First-principles data

| Compound | Space group | System | Theory | Remark | Relative area of the {001} form in the equilibrium morphology [%] |
|---|---|---|---|---|---|
| MgSnBi₂ | I4̄2d, tetragonal | - | r2SCAN+rVV10 | with most of the surface rearranged | 0.9 |
| In₄As₃S | I4̄2m, tetragonal | - | r2SCAN+rVV10 | - | 0.1 |
| PrThN₂ | P4/mmm, tetragonal | - | r2SCAN meta-GGA | - | 32.8 |
| NiSb2O6 | P42/mnm | - | r2SCAN meta-GGA | - | 7.8 |
| La5N4 | I4/m | - | r2SCAN meta-GGA | - | 21.6 |
| Al8Ge | I4/mmm | - | r2SCAN meta-GGA | - | 1.9 |
| Zr₂N | P4₂/mnm, tetragonal | - | r2SCAN meta-GGA | - | 1.6 |
| TiCd | P4/nmm, tetragonal | face: (0 0 1) | DFT (PBEsol) | - | 24.4 |
| Ca₂CuO₂Cl₂ | I4/mmm, tetragonal | - | r2SCAN+rVV10 | - | 63.6 |
| Cu₃SbSe₄ | I4̄2m, tetragonal | - | r2SCAN+rVV10 | - | 2.5 |
| ZrAu2 | I4/mmm | - | r2SCAN+rVV10 | - | 4 |
| In2BiSb | I-42d | - | r2SCAN+rVV10 | - | 1 |
| AgMg₂GaTe₄ | I4̄2m, tetragonal | - | r2SCAN+rVV10 | - | 2.1 |
| chalcopyrite BeGeAs₂ | - | - | r2SCAN+rVV10 | - | 0.0 |
| BaAg₂GeS₄ | I4̄2m, tetragonal | - | r2SCAN+rVV10 | - | 24.1 |
| Cd₃ZnTe₄ | I4̄2m, tetragonal | - | r2SCAN+rVV10 | - | 1.3 |